DFT results

Ti(NMe2)4 adsorbed on Si0.5Ge0.5(100)-(2×1), with one Cl on each dimer atom, not dissociated, surface concentration 0.82E14 cm-2 | r²SCAN+rVV10 (remark: the gap nearly closes, so it's sensitive to the cell and method; one random arrangement of the alloy; at best metastable, as a reacted form is lower in r2SCAN+rVV10) | smallest interatomic distance between non-bonded adsorbate Ti and surface Cl atoms 3.97 Å | maximum change in Ti–N bond length upon adsorption 0.011 Å